DFT results

Pt on Ga's site in zinc-blende GaAs [F-43m] (charge -2, spin 1/2, about Cs symmetry, nucleus: As with 4 Ga at 2.45 to 2.47 Å, 6.1 Å from the atom with the most spin, mean of 2 alike) was studied in hybrid DFT (HSE06) (remark: the isotropic part lacks core polarization; in a test radical the isotropic part was over 25% off the all-electron value), where its principal ⁷⁵As hyperfine value (smallest in size) equals 39.5 MHz, its principal ⁷⁵As hyperfine value (middle in size) equals 40.2 MHz and its principal ⁷⁵As hyperfine value (largest in size) equals 63.0 MHz.